formula & case & method & remark & result \\
\hline
bare TiN(100) surface versus an amorphous SiO2 surface with 4.1 OH per nm² & initial uptake of tricarbonyl(trimethylenemethane)ruthenium after the inhibitor benzenethiol (100 Pa; a layer with a one-molecule gap in each cell wherever it stays), P_prec = 10 Pa & transition-state theory on optB88-vdW//r²SCAN+rVV10 (no better than guessing on published processes) & r2SCAN+rVV10 missed its lab check on sticking probabilities; first steps on ideal surfaces, not a film's selectivity; one patch of a glass that a learned potential made; the reference surface relaxed to a lower form; the slab has a lower form; this approach missed its lab check on selectivity; uptake on TiN(100) is rough & log10 of the uptake rate on TiN(100) over that on SiO2 (150 °C) -5.3 \\
cation-codoped polar orthorhombic Hf0.5Zr0.5O2 containing Al (6.25% of cation sites) and W (3.12% of cation sites) & cell and ions relaxed to zero stress, single Zr15Hf14Al2WO64 SQS cell & r²SCAN+rVV10 & - & mean Bader charge of Al 2.60 e; mean Bader charge of Hf 2.73 e; mean Bader charge of Zr 2.69 e; mean Bader charge of W 3.14 e; mean Bader charge of O -1.36 e \\